Simulation summary

Calculations on BaLa2VO5 (Immm) with r2SCAN+U yield an electron density of states mass of 1.2 m_e, an effective density of conduction states at 300 K of 3.4e+19 per cm³, a distance to the next conduction band of its spin of 0.68 eV, a hole mass of 13 m_e, a hole density of states mass of 12 m_e and an effective density of valence states at 300 K of 1e+21 per cm³.
Calculations on Tb$_2$MgPd$_2$ (P4/mbm) with DFT (r2SCAN) yield a permittivity at 633 nm (ε1) of -5.2 and a permittivity at 633 nm (ε2) of 13.
With DFT (r2SCAN), we obtain for ScInTeO$_6$ (P-31c) an electron effective mass of 0.38 electron masses.
With r2SCAN+rVV10, we obtain for K2Tl3GaBr6 (C2/m) a quadrupole coupling size (Ga) of 2.54 MHz and a highest NQR line (Ga) of 1.31 MHz.